Calculations on orthorhombic Se (001) (Cmcm, #63) (slab thickness = 11.3 Å) with HSEsol yield a theoretical energy band gap of 0.0 eV. When bulk Se (grey (trigonal), P3121) is measured, the band gap is 1.8 eV. With MGGAC, we obtain for a neutral Se interstitial in CsKSeF6 (P312) (27-atom cell) a total spin moment per cell of 2 Bohr magnetons and a highest spin moment of any atom of 1.119 Bohr magnetons. Calculations on the Va_Ba⁰ defect in tetragonal BaRh2Zn2 (I4/mmm, #139) (supercell of 25 atoms) with PBEsol yield a N(E) within ~0.4 eV of EF of 0.648 states/eV per atom. Calculations on tetragonal B2V3 (101) (P4/mbm, #127) (slab thickness = 5.3 Å) with PBEsol yield a work function Φ of 3.9 eV. With HSE06, we obtain for the Ag_Zn⁰ defect in rhombohedral Ag2LaZn (R-3m, #166) (32-atom supercell, elemental reference states) (remark: doubtful: it includes the strain energy of another functional's geometry) a defect formation enthalpy ΔHf of 0.2 eV. With r²SCAN, we obtain for a neutral vanadium-on-phosphorus antisite in triclinic O7P2V (P1, #1) (supercell of 40 atoms) a total spin moment per cell of 4 Bohr magnetons and a highest spin moment of any atom of 0.782 Bohr magnetons. With optB88-vdW, we obtain for tetragonal Ge2Pd2Sr (100) (I4/mmm, #139) (slab thickness = 8.7 Å) a N(E) within ~0.2 eV of EF of 0.569 states/eV per atom. With HSE06, we obtain for monoclinic Al2As3Ga6P4Sb (Cm, #8) an electron band mass of 0.13 m₀. With PBEsol, we obtain for a neutral C interstitial in HfFe5 (F-43m) (24-atom cell) a N(E) within ~0.4 eV of EF of 0.995 states/eV per atom, a spin polarization near the Fermi level of -24.88 %, a total spin moment per cell of 36.66 Bohr magnetons and a highest spin moment of any atom of 2.799 Bohr magnetons. With r²SCAN, we obtain for the Y_i⁰ defect in cubic MgNY3 (Pm-3m, #221) (supercell of 40 atoms) a N(E) within ~0.4 eV of EF of 0.662 states/eV per atom. Calculations on the H_i⁰ defect in tetragonal FeMnNi2 (P4/mmm, #123) (32-atom supercell, elemental reference states) with r²SCAN yield a defect formation enthalpy ΔHf of 0.1 eV. With PBEsol, we obtain for tetragonal Cu4PdPt4 (I4/mmm, #139) a volume of 14 A^3/atom. Calculations on a (001)-oriented film of GeNb (~10 Å thick, outermost Nb replaced by Ta) with PBEsol yield a N(E) within ~0.2 eV of EF of 0.478 states/eV per atom. With HSEsol, we obtain for orthorhombic AsCo2LaN (Cmcm, #63) a magnetization M of 0.8 μB/atom. With LDA, we obtain for a neutral Si vacancy (site 1 of 4) in Ti5Nb5Si6 (Cm) (48-atom cell, from the pure elements) (remark: doubtful: it includes the strain energy of another functional's geometry) a defect formation enthalpy ΔHf of 4.1 eV. With vdW-DF3-opt2, we obtain for I substituting for Te in HfTaSe3Te (P3m1) (1 in 4) a N(E) within ~0.4 eV of EF of 0.364 states/eV per atom.